Calculated properties

compound & symmetry & case & theory & remark & result \\
\hline
ZrSn2S5Se & No. 156 & - & DFT (LDA) & - & calculated smallest direct gap 1.012 eV \\
Ti2Pb & Cmcm & - & optB88-vdW & - & near-Fermi-level density of states (DOS, window half-width ≈ 0.2 eV) 1.231 states/eV per atom \\
SrAg2SiS4 & I222 & on the lattice of BaAg2SiS4 & DFT-PBEsol & without LO-TO splitting & ω_max(Γ) 495 cm⁻¹ \\
MgPtCuGa & No. 216 & - & HSE12s & without LO-TO splitting & ω_max(Γ) 289 cm⁻¹ \\
Cs3TaSeTe3 & R3m & - & DFT-PBEsol & - & effective mass of electrons 0.96 m_e \\
Tl2Se & No. 164 & - & hybrid DFT (HSE06) & - & min. optical phonon freq. at Γ (imag. as negative) 44.46 cm⁻¹ \\
LaRu2In2C & No. 123 & - & PET-OMAD-S (machine-learned potential) & - & elastic stiffness coefficient c44 74.24 GPa; Hill-averaged Poisson ratio 0.261; longitudinal sound speed in the polycrystalline material 5.159 km s⁻¹; S-wave velocity of the polycrystalline material 2.934 km s⁻¹; θD from the mean sound velocity 371.4 K \\
Ag2GeTe2Se & Cmc21 & on the lattice of Ag2GeTe2S & MACE-MPA-0 (machine-learned potential) & without LO-TO splitting & ω_max(Γ) 218 cm⁻¹ \\
V5Mo2 & No. 139 & lattice fixed to that of Ta5Mo2 & DFT (r2SCAN) & without LO-TO splitting & ω_max(Γ) 200 cm⁻¹ \\
BaCu2SiSe2Te2 & No. 5 & - & hybrid DFT (HSE06) & - & calculated smallest direct gap 2.147 eV \\
In2Al5N4As3 & No. 160 & - & DFT-PBEsol & - & near-Fermi-level density of states (DOS, window half-width ≈ 0.4 eV) 0.246 states/eV per atom \\
Be4Te3O & No. 215 & - & SevenNet-0 (machine-learned potential) & - & min. optical phonon freq. at Γ (imag. as negative) 89.41 cm⁻¹ \\
Hf4CB3 & No. 123 & - & MACE-MPA-0 (machine-learned potential) & - & ΔEf -0.56 eV atom⁻¹ \\
ordered CdS0.5Se0.25Te0.25 & No. 115 & - & PET-MAD-S 1.6 (machine-learned potential) & - & cell volume per atom 28.5 Å³/atom \\
WNb2S2Se4 & No. 156 & - & rVV10 & - & elastic stiffness coefficient c33 52.84 GPa; elastic stiffness coefficient c44 15.00 GPa; Hill-averaged Poisson ratio 0.241 \\
WVTiC3 & No. 174 & - & DFT-PBEsol & without LO-TO splitting & ω_max(Γ) 668 cm⁻¹ \\
ScAu2NiB & P4/mmm & - & vdW-DF3-opt2 & - & near-Fermi-level density of states (DOS, window half-width ≈ 0.2 eV) 0.589 states/eV per atom \\
ordered Na0.5Li1.5BF5 & No. 12 & (001)-plane biaxial strain: +1% & DFT (r2SCAN) & - & min. optical phonon freq. at Γ (imag. as negative) 47.29 cm⁻¹ \\
ZnPSe3 & No. 148 & - & r2SCAN+D3(BJ) & - & calculated band gap Eg 1.71 eV \\
Zr2TiIr2In3 & Amm2 & - & HSE03 & - & calculated band gap Eg 0.00 eV \\
Rb2ZrCl2Br4 & C2/m & +1% uniaxial strain along [010] & DFT-PBEsol & - & cell volume per atom 31.7 Å³/atom \\
P & No. 10 & ε_[010] = +0.5%, uniaxial & LDA (VWN) & - & near-Fermi-level density of states (DOS, window half-width ≈ 0.2 eV) 0.042 states/eV per atom \\
Ti3MoC4 & No. 166 & - & DFT-PBEsol & without LO-TO splitting & ω_max(Γ) 730 cm⁻¹ \\
Hf2SnS3Se3 & No. 156 & (0001)-plane biaxial strain: -1.5% & rVV10 & without LO-TO splitting & ω_max(Γ) 334 cm⁻¹ \\